DFT results

r²SCAN+rVV10 run on C26H18N4 [No. 2] finished: electron effective mass m* = 4.40 m0
DFT-r2SCAN run on SrLa4ON4 [No. 87] finished: electron effective mass m* = 0.50 m0
r²SCAN+U+rVV10 run on KTl3Co2Cl8 [No. 164] finished: electron effective mass m* = 22.00 m0
DFT-r2SCAN run on GdLuCu2O2Te2 [No. 99] finished: electron effective mass m* = 2.10 m0
r²SCAN+rVV10 run on C4H4Ag2O4S [No. 14] finished: electron effective mass m* = 2.30 m0
r²SCAN+rVV10 run on C7H6Cl2OS [P212121] finished: electron effective mass m* = 3.00 m0
r²SCAN+U+rVV10 run on K2VI5 [No. 5] finished: electron effective mass m* = 5.50 m0
DFT-r2SCAN run on PmScNpO6 [No. 163] finished: electron effective mass m* = 20.00 m0